Simulation summary

Calculations on orthorhombic magnesium tin antimonide (MgSn$_2$Sb$_2$) (space group Cmc2$_1$, orthorhombic) with HSE06 yield a computed band-gap energy of 0.00 eV.
With GGA-PBEsol, we obtain for rhombohedral Sc-Pd compound Sc$_4$Pd$_3$ (space group R$\bar{3}$m, rhombohedral) a formation energy from the elements of -0.72 eV per atom.
With GGA-PBEsol, we obtain for CsCN (space group R3m) a hole effective mass (harmonic mean over directions) of 1.992 m_e.
Calculations on orthorhombic Mg$_3$STe$_2$ (space group Imm2, orthorhombic) with N12-SX yield a computed lowest direct bandgap of 3.188 eV.
With PBEsol+SOC, we obtain for monoclinic Pd-Ni compound PdNi$_3$ (space group C2/m, monoclinic) (spin polarisation off) a computed band-gap energy of 0.00 eV.
With GW (G0W0@PBE), we obtain for rhombohedral O$_{12}$Sc$_6$Te (space group R$\bar{3}$, rhombohedral) (external pressure of 12 GPa) a computed lowest direct bandgap of 6.201 eV and a median photon energy of the optical transitions of 10.77 eV.
Calculations on tetragonal gadolinium copper oxide (Gd$_2$CuO$_4$) (space group I4/mmm, tetragonal) (ε_[100] = -2.4%, uniaxial) with HSE06 yield a maximum site-projected spin moment of 6.841 μ_B.
With MACE-MPA-0 (machine-learned potential), we obtain for Cs5CoSeO2 (space group P4/mmm) (remark: without LO-TO splitting) a maximum zone-center phonon frequency (no LO-TO splitting) of 648 cm⁻¹.